CuKNb<sub>2</sub>O<sub>6</sub> in R32 by SevenNet-0 (machine-learned potential) (remark: doubtful: the cell and its end members may not have kept one structure) → mixing enthalpy with respect to R-3c CuNbO<sub>3</sub> and R-3c KNbO<sub>3</sub> 68.56 meV atom⁻¹